We ran r²SCAN+rVV10//rev-vdW-DF2 on an adlayer of Me-amd on Si-terminated NiSi2(111) (1.54 nm² cell, Me-amd: N,N'-dimethylacetamidinate) (remark: not checked against measurements) and found that its mean energy of formation per adspecies at a surface density of 0.7 nm⁻², relative to CH4(g), NH3(g) and H2(g) is 3.45 eV, its mean energy of formation per adspecies at a surface density of 1.3 nm⁻², relative to CH4(g), NH3(g) and H2(g) is 3.52 eV, its mean energy of formation per adspecies at a surface density of 2.0 nm⁻², relative to CH4(g), NH3(g) and H2(g) is 3.65 eV, its mean energy of formation per adspecies at a surface density of 2.6 nm⁻², relative to CH4(g), NH3(g) and H2(g) is 3.79 eV, its mean energy of formation per adspecies at a surface density of 3.3 nm⁻², relative to CH4(g), NH3(g) and H2(g) is 3.97 eV and its mean energy of formation per adspecies at a surface density of 3.9 nm⁻², relative to CH4(g), NH3(g) and H2(g) is 4.20 eV.
When an adlayer of OH on Al/Co-terminated CoAl(110) (0.91 nm² cell) is calculated with RPBE//rev-vdW-DF2 (remark: not checked against measurements; lies above a mixture of thinner and denser layers in rev-vdW-DF2), the average formation energy per adsorbate with respect to H2O and H2 gases, 6.6 adsorbates/nm² is -0.35 eV and the average formation energy per adsorbate with respect to H2O and H2 gases, 8.8 adsorbates/nm² is -0.35 eV.
We ran RPBE//rev-vdW-DF2 on an adlayer of dmap on Cu(111) (1.41 nm² cell, dmap: 1-dimethylamino-2-propoxide) (remark: not checked against measurements) and found that its integral formation energy per adsorbate at 0.7 nm⁻² coverage, vs. CH4(g), H2O(g), NH3(g) and H2(g) is 6.32 eV, its integral formation energy per adsorbate at 1.4 nm⁻² coverage, vs. CH4(g), H2O(g), NH3(g) and H2(g) is 6.44 eV, its integral formation energy per adsorbate at 2.1 nm⁻² coverage, vs. CH4(g), H2O(g), NH3(g) and H2(g) is 6.63 eV, its integral formation energy per adsorbate at 2.8 nm⁻² coverage, vs. CH4(g), H2O(g), NH3(g) and H2(g) is 6.72 eV, its integral formation energy per adsorbate at 4.3 nm⁻² coverage, vs. CH4(g), H2O(g), NH3(g) and H2(g) is 7.16 eV and its integral formation energy per adsorbate at 5.0 nm⁻² coverage, vs. CH4(g), H2O(g), NH3(g) and H2(g) is 7.64 eV.
When SiH(ads) on tetragonal WSi2(112), Si termination (1.24 nm² cell) is calculated with r²SCAN+rVV10//rev-vdW-DF2 (remark: not checked against measurements), the average formation energy per adsorbate with respect to SiH4 and H2 gases, 0.8 adsorbates/nm² is -0.36 eV and the average formation energy per adsorbate with respect to SiH4 and H2 gases, 9.6 adsorbates/nm² is -0.31 eV.